First-principles data

VCa6O8 (space group I4/mmm, #139), neutral Ca interstitial (Ca_i), 30-atom cell by DFT-r2SCAN -> spin polarisation near the Fermi level 100 %, total magnetic moment per cell 4 Bohr magnetons, maximum spin magnetic moment on a single atom 1.902 Bohr magnetons
Nb5Ta6 (100) surface (space group C2/m, #12), 5.9 Å film by DFT-HSE06 -> mean density of states in a window of roughly ±0.2 eV centred on EF 0.886 states/eV per atom